{"compound": "ZnInTe", "space_group": "Pm", "method": "r2SCAN+rVV10", "ρ_calc [g/cm3]": 6.13, "energy relative to competing phases [meV/atom]": 19, "atomization energy per atom [eV per atom]": 2.62, "density of states at the Fermi level [per eV per atom]": 0.14}
{"compound": "Al2RhO5", "space_group": "Pnnm", "method": "r2SCAN meta-GGA", "ρ_calc [g/cm3]": 4.16, "energy relative to competing phases [meV/atom]": 125, "atomization energy per atom [eV per atom]": 5.65}
{"compound": "BeHf2O4", "space_group": "I4/mmm", "method": "DFT (PBEsol)", "ρ_calc [g/cm3]": 10.95, "energy relative to competing phases [meV/atom]": 638, "density of states at the Fermi level [per eV per atom]": 0.49}
{"compound": "Cu₂PF", "space_group": "P-1", "system": "without spin polarization", "method": "r2SCAN+rVV10", "ρ_calc [g/cm3]": 5.44, "atomization energy per atom [eV per atom]": 4.02, "density of states at the Fermi level [per eV per atom]": 0.244}
{"compound": "Ti₃N", "space_group": "P-31c", "method": "r2SCAN meta-GGA", "ρ_calc [g/cm3]": 4.75, "energy relative to competing phases [meV/atom]": 37, "atomization energy per atom [eV per atom]": 5.77, "density of states at the Fermi level [per eV per atom]": 0.65}
{"compound": "Sc₂SnSiSe₆", "space_group": "R3", "method": "r2SCAN+rVV10", "ρ_calc [g/cm3]": 4.64, "energy relative to competing phases [meV/atom]": 98, "atomization energy per atom [eV per atom]": 4.43}
{"compound": "Sr₄CoFeN₄", "space_group": "Pnma", "method": "r2SCAN meta-GGA", "ρ_calc [g/cm3]": 4.79, "energy relative to competing phases [meV/atom]": 50, "atomization energy per atom [eV per atom]": 4.26}
{"compound": "ZnNbN", "space_group": "P3m1", "system": "without spin polarization", "method": "r2SCAN meta-GGA", "ρ_calc [g/cm3]": 7.55, "atomization energy per atom [eV per atom]": 4.98, "density of states at the Fermi level [per eV per atom]": 0.252}
{"compound": "La₂MoO₆", "space_group": "R-3", "method": "r2SCAN meta-GGA", "ρ_calc [g/cm3]": 6.10, "energy relative to competing phases [meV/atom]": 158, "atomization energy per atom [eV per atom]": 6.41}
{"compound": "IrVO₃", "space_group": "R3c", "method": "r2SCAN+U", "ρ_calc [g/cm3]": 9.20, "energy relative to competing phases [meV/atom]": 191}
{"compound": "TaAu₃", "space_group": "Pm-3m", "method": "r2SCAN+rVV10", "ρ_calc [g/cm3]": 18.25, "atomization energy per atom [eV per atom]": 4.65, "density of states at the Fermi level [per eV per atom]": 0.97}
{"compound": "La₂Co₃O₇", "space_group": "P2₁", "method": "r2SCAN meta-GGA", "ρ_calc [g/cm3]": 5.68, "energy relative to competing phases [meV/atom]": 95, "atomization energy per atom [eV per atom]": 5.73}
{"compound": "CuCrZrS4", "space_group": "P4122", "method": "r2SCAN meta-GGA", "ρ_calc [g/cm3]": 4.23, "energy relative to competing phases [meV/atom]": -34, "atomization energy per atom [eV per atom]": 4.81}
{"compound": "FeTiN", "space_group": "P4/nmm", "method": "r2SCAN meta-GGA", "ρ_calc [g/cm3]": 6.19, "energy relative to competing phases [meV/atom]": 84, "atomization energy per atom [eV per atom]": 5.92, "density of states at the Fermi level [per eV per atom]": 0.34}
{"compound": "Sc2Pd5Bi3", "space_group": "Cm", "method": "r2SCAN+rVV10", "ρ_calc [g/cm3]": 10.21, "energy relative to competing phases [meV/atom]": 126, "atomization energy per atom [eV per atom]": 4.40, "density of states at the Fermi level [per eV per atom]": 0.47}
{"compound": "ZnIn2SnO6", "space_group": "Pna21", "method": "r2SCAN+rVV10", "ρ_calc [g/cm3]": 6.87, "energy relative to competing phases [meV/atom]": 16, "atomization energy per atom [eV per atom]": 4.61}
{"compound": "AuCrTiMoO₆", "space_group": "P1", "method": "r2SCAN+U", "ρ_calc [g/cm3]": 5.54, "energy relative to competing phases [meV/atom]": 248}
{"compound": "vanadyl molybdate (VMoO₅)", "space_group": "Cc", "method": "r2SCAN+U", "ρ_calc [g/cm3]": 3.78, "energy relative to competing phases [meV/atom]": 44}
{"compound": "Ga₂V₂S₅", "space_group": "R-3m", "method": "r2SCAN meta-GGA", "ρ_calc [g/cm3]": 3.76, "energy relative to competing phases [meV/atom]": 28, "atomization energy per atom [eV per atom]": 4.34}
{"compound": "Sc3AsSe6", "space_group": "C2", "method": "r2SCAN+rVV10", "ρ_calc [g/cm3]": 4.64, "energy relative to competing phases [meV/atom]": 6, "atomization energy per atom [eV per atom]": 4.70}
{"compound": "LiSr₂IO₆", "space_group": "Fm-3m", "method": "r2SCAN meta-GGA", "ρ_calc [g/cm3]": 5.45, "atomization energy per atom [eV per atom]": 4.37}
{"compound": "CuNi2PtO5", "space_group": "Cmmm", "method": "r2SCAN+U", "ρ_calc [g/cm3]": 8.01, "energy relative to competing phases [meV/atom]": 41, "density of states at the Fermi level [per eV per atom]": 0.21}
{"compound": "YCuGe", "space_group": "P6₃/mmc", "method": "r2SCAN+rVV10", "ρ_calc [g/cm3]": 6.59, "energy relative to competing phases [meV/atom]": -56, "atomization energy per atom [eV per atom]": 4.96, "density of states at the Fermi level [per eV per atom]": 0.31}
{"compound": "BaTi₂Bi₂", "space_group": "I4/mmm", "method": "r2SCAN meta-GGA", "ρ_calc [g/cm3]": 7.22, "energy relative to competing phases [meV/atom]": 41, "atomization energy per atom [eV per atom]": 3.75, "density of states at the Fermi level [per eV per atom]": 0.32}
{"compound": "AuWSe₃", "space_group": "P-1", "system": "without spin polarization", "method": "r2SCAN+rVV10", "ρ_calc [g/cm3]": 9.03, "atomization energy per atom [eV per atom]": 4.43, "density of states at the Fermi level [per eV per atom]": 0.036}
{"compound": "Mo₃CrRh₁₂", "space_group": "P-6m2", "method": "r2SCAN meta-GGA", "ρ_calc [g/cm3]": 11.76, "atomization energy per atom [eV per atom]": 5.58, "density of states at the Fermi level [per eV per atom]": 0.82}
{"compound": "barium antimonate (BaSb₂O₆)", "space_group": "P-31m", "method": "r2SCAN meta-GGA", "ρ_calc [g/cm3]": 5.56, "energy relative to competing phases [meV/atom]": -155, "atomization energy per atom [eV per atom]": 4.76}
{"compound": "CaIr₅Si₃", "space_group": "P2₁/m", "method": "r2SCAN meta-GGA", "ρ_calc [g/cm3]": 13.25, "energy relative to competing phases [meV/atom]": 17, "atomization energy per atom [eV per atom]": 6.55, "density of states at the Fermi level [per eV per atom]": 0.34}
{"compound": "MoTcP₂", "space_group": "P-6m2", "method": "DFT (PBEsol)", "ρ_calc [g/cm3]": 7.63, "energy relative to competing phases [meV/atom]": 52, "density of states at the Fermi level [per eV per atom]": 0.44}
{"compound": "Ba₂C", "space_group": "Fm-3m", "method": "r2SCAN meta-GGA", "ρ_calc [g/cm3]": 5.52, "atomization energy per atom [eV per atom]": 3.33, "density of states at the Fermi level [per eV per atom]": 0.088}
{"compound": "ordered Sn₀.₅Ge₀.₅Se", "space_group": "Pmc2₁", "method": "r2SCAN+rVV10", "ρ_calc [g/cm3]": 5.73, "energy relative to competing phases [meV/atom]": 21, "atomization energy per atom [eV per atom]": 3.57}
{"compound": "Zr₃Co₂Pd₂In₂Sb", "space_group": "I-4m2", "method": "BEEF-vdW", "ρ_calc [g/cm3]": 8.04, "density of states at the Fermi level [per eV per atom]": 0.58}